Calculated properties

r2SCAN predicts that the (111) facet of MgPt7 (Fm-3m) has a surface energy γ of 1.63 J m⁻².
r2SCAN+U predicts that MgTi2O4 (I41/a) has a modulus of rigidity of 66 GPa and a Young modulus of 174 GPa.
r2SCAN with independent particles and HSE06's gap, where absorption reaches 1 per μm predicts that AlTa2O6 (Cmmm) (gap: HSE06, wavelength: 589, thickness: 500) (remark: by direct transitions alone, 0.11 eV above the indirect gap) has an absorption onset (α = 1 μm⁻¹) of 1.44 eV.
r2SCAN predicts that Pt3Cd2 (P4/m) has an atomic volume of 16.6 Å³/atom.
r2SCAN predicts that Ti3AlC4 (Pm-3m) has a hyperbolic window width ΔE of 0.00 eV, a CIELAB chroma C*ab of 3, a CIELAB L* of 74, an a* (+ red, − green) of 3, a CIE b* of 0.0 and a lowest plasma energy Ep over electric-field directions of 4.69 eV.
r2SCAN predicts that CdZnSe2 (P-4m2) has a ρ of 5.43 g cm⁻³ and a ΔE vs. competing phases of 15 meV atom⁻¹.
G0W0 from r2SCAN gives CsDyS2 (P63/mmc) (remark: 4f levels left out) a minimum over k of Ec(k) − Ev(k) in r2SCAN-based G0W0 of 4.52 eV and a ΔEg (direct minus fundamental, G0W0 from r²SCAN) of 0.64 eV.
r2SCAN+rVV10 predicts that Li2ZnSiTe4 (I-42m) has an atomic volume of 28.4 Å³/atom.
r2SCAN predicts that the (111) facet of pyrochlore-type lanthanum zirconate has a surface energy γ of 1.11 J m⁻².
r2SCAN+rVV10, at 0 K, by one route predicts that AgZn2InTe4 (I-42m) has a spontaneous polarization Ps of 0 μC cm⁻².
r2SCAN gives YIr2Ga2 (P4/nmm) a formation energy from the elements of -0.81 eV/atom.
r2SCAN gives the (0001) facet of CrRu3 (P6_3/mmc) a workfunction of 4.64 eV.